Simulation summary

junction between InAlP (In fraction 0.75) and SiGe (Ge fraction 0.96875) on a (110) Ge substrate | HSE06 + SOC (remark: this method failed a lab check: barrier for electrons) | barrier height for electrons going from In0.75Al0.25P to Si0.03125Ge0.96875 -0.218 eV